HSE06 + transition-state theory with r2SCAN prefactors run on a-InGaZnO4 containing one V_O (cooling rate = 3 K/ps), S3 (168-atom structural model) (remark: a learned potential made the glass; not checked against measurements) finished: log10 of the defect's diffusivity in cm²/s (charge +2, at 100 °C) = -18.9, log10 of the defect's diffusivity in cm²/s (charge +2, at 200 °C) = -15.1, log10 of the defect's diffusivity in cm²/s (charge +2, at 300 °C) = -12.7, log10 of the defect's diffusivity in cm²/s (charge +2, at 400 °C) = -11.0